r²SCAN ΔSCF on r²SCAN+rVV10 geometries predicts that a C atom (bonded to 3 H and O) of intact adsorbed MeOH on hydroxylated β-Ga2O3(010), with 5.8 terminal OH and 5.8 bridging OH per nm² (coverage 0.73 per nm²) (remark: its lab check passed, but had no case like this) has a C 1s binding energy (referenced to the vacuum level of the adsorbate-free surface, calibrated to one measured line) of 291.93 eV.

HSE06 gives a pair made of a Li interstitial and Hf-site Sn in monoclinic HfO2 (P2_1/c) (defect charge 0, electron spin 1/2, point symmetry ~C1) (remark: this charge is never the stable one) a net unpaired spin on all hafnium atoms combined of 0.07 electrons, a net unpaired spin on all lithium atoms combined of 0.02 electrons, a net unpaired spin on all oxygen atoms combined of 0.51 electrons and a net unpaired spin on all tin atoms combined of 0.39 electrons.

rev-vdW-DF2//r²SCAN+rVV10 gives Si2H6/hydroxylated bixbyite In2O3(111), bridging OH density 3.4 nm⁻² (molecular adsorption, coverage 0.56 nm⁻²) (remark: not checked against measurements; at best metastable, as a reacted form is lower in r2SCAN+rVV10; a bond of the surface opens) an energy of adsorption, negative when adsorption is favorable of -0.53 eV.

HSE06 gives oxygen vacancy with incorporated nitrogen near the interface between amorphous HfO2 and the amorphous SiO2 beneath it (2.7 Å into the a-HfO2 from interface 1) (remark: one site in one model; includes a wider rearrangement of the stack; a lower structure may be missing; not checked against measurements) a reaction energy for defect passivation using N2 molecules as source or sink of atoms, Fermi level at the middle of the amorphous HfO2 band gap (exothermic negative) of 1.08 eV and an E_reaction (passivation by NH3, −3/2 H2) at EF = E_midgap of a-HfO2, negative for exothermic of 2.20 eV.

r²SCAN ΔSCF on r²SCAN+rVV10 geometries predicts that a C atom (in C13H17HfO; bonded to 3 H and C; 6.1 Å above the adsorbate-free surface's top heavy atom) of the adsorbed product of the step Si-H* + Hf(MeCp)2Me(OMe) → Si-Hf(MeCp)2(OMe)* + CH4 on Si(100)-(2×1), with one H on each dimer atom (coverage 0.85 per nm²) (remark: not checked against measurements; the product may have lower forms) has a core-level C 1s binding-energy shift (relative to C bonded to 3 H and C in gaseous Hf(MeCp)2Me(OMe)) of 0.21 eV.

HSE06 on r²SCAN geometries predicts that silicon on the gallium sublattice at the Ga-core 90° Shockley partial dislocation in GaSb (F-43m) (Burgers vector 1/6⟨112⟩, line along ⟨110⟩, glide plane (111), core structure: glide set, with the double-period reconstruction, one defect per 17.3 Å of line) (remark: the same calculation in r2SCAN missed its lab check in Si; includes the potential of a charged line, which depends on the cell; an electronic state is unsure) has a dislocation binding energy for a Fermi level 0.1 eV above the valence band maximum, positive if attractive of 0.58 eV and a dislocation binding energy for a Fermi level 0.68 eV above the valence band maximum, positive if attractive of 0.58 eV.

r2SCAN predicts that an O atom (bonded to 3 In and 1 Ga; 2.76 Å from the defect) at an O vacancy (charge 0; the missing O was bonded to 3 In; nearest metals In at 1.6 Å, In at 1.9 Å, In at 2.3 Å, In at 3.3 Å and In at 3.5 Å) in indium gallium oxide (amorphous, 2 In per 1 Ga) (remark: such values missed their lab check; a learned potential made the glass) has a ¹⁷O C_Q of -2.38 MHz and a quadrupolar asymmetry parameter ηQ of 0.30.

HSE06 ΔSCF on r²SCAN+rVV10 geometries predicts that a surface O atom (bonded to H and In, and to Pt of the adsorbate; level with the adsorbate-free surface's top heavy atom) beside intact adsorbed Pt(MeCp)Me3 on amorphous InGaZnO4 with 6.9 OH per nm² (coverage 0.86 per nm²) (remark: its lab check passed, but had no case like this; one small patch, and a learned potential made the glass; the surface is metastable, as it has a lower form; partly dissociated, with a bond stretched by over 18%; a bond of the surface opens) has an O 1s binding energy (referenced to the vacuum level of the adsorbate-free surface, calibrated to one measured line) of 535.88 eV and a XPS chemical shift of O 1s from the substrate component of 1.34 eV.

RPBE gives HBr on unpassivated, bare Ni(100) (coverage 1.04 per nm², reacted: split into Br (on Ni) and H (on Ni), 1 Br-H bond opened) (remark: the same calculation in r2SCAN+rVV10 missed its lab check; other products may be lower) an energy of reactive adsorption from the gas phase, negative for exothermic adsorption of -1.80 eV.

rev-vdW-DF2 predicts that the B/Ru(10-10) penetration TS (B coverage 1.4 atoms/nm², between the most stable surface site and the most stable subsurface site up to 2.15 Å deep) has a perpendicular height of boron measured from the outermost atoms of the clean surface of 0.33 Å, a shortest d(B–Ru) of 1.94 Å and a q_Bader(B) of 0.22 e.

r²SCAN+rVV10//rev-vdW-DF2 predicts that Ni(Me-amd)2 adsorbed on Ni/Si-terminated NiSi(111) precovered with 7.8 Ni per nm² (1.54 nm² cell, Me-amd: N,N'-dimethylacetamidinate) (remark: the same calculation in rev-vdW-DF2 missed its lab check on clean surfaces; the surface itself rearranges) has an Ead (negative = bound) of -4.92 eV and a ΔΔE_ads vs. clean surface (positive = weaker binding) of 0.42 eV.

DD-RSH-CAM gives Mo-site Rh in rhombohedral MoS2 a most positive stable charge of 1 e.

rev-vdW-DF2 predicts that the NH3 adsorbate on the Ir(111) slab with a pre-existing adlayer of 1.9 Cp rings/nm² (slab area 1.61 × 10⁻¹⁴ cm² per cell) (remark: this method missed its lab check on clean surfaces; the layer has a lower arrangement that the search missed) has an Ead (negative = bound) of -0.97 eV.

HSE06 ΔSCF on r²SCAN+rVV10 geometries predicts that a Cl atom (in Cl3Si; bonded to Si, and to Zr of the surface; Cl-Si 2.13 Å, Cl-surface Zr 3.11 Å) of the adsorbed product of the step SiCl3* → SiCl2* + Cl* (earlier: Si2Cl6 dissociates at its bond to SiCl3; SiCl3 = trichlorosilyl) on clean monoclinic ZrO2(-111) surface (adsorbed at an areal density of 0.75/nm²) (remark: its lab check passed, but had no case like this; the product may have lower forms) has a Cl 2p3/2 binding energy (referenced to the vacuum level of the adsorbate-free surface, calibrated to one measured line) of 203.74 eV.

r²SCAN+rVV10 predicts that a C atom (bonded to 3 H and Si; C-Si 1.87 Å) of intact adsorbed SiMe2(NMe2)2 on F-terminated amorphous Al2O3 (7.2 F nm⁻²) (adsorbed at an areal density of 0.90/nm²) (remark: one small patch, and a learned potential made the glass; the surface is metastable, as it has a lower form) has a carbon–hydrogen bond length of 1.09 Å and a z coordinate relative to the highest non-hydrogen atom of the slab without adsorbate of 3.2 Å.

rev-vdW-DF2 predicts that Cu in place of one Ti atom 5.1 Å below the Si/Ti-terminated TiSi(210) surface (axes b < c < a) (remark: this method missed its lab check on pure metals) has an E_sub (Cu replacing Ti, solid Cu and Ti as references) of 2.86 eV.